* Bi₄P₂Te₅Se (space group P3m1), neutral point defect Va_Bi (site 1 of 4), cell size N_atoms = 36: DFT-PBEsol theoretical E_LUMO − E_HOMO 0.000 eV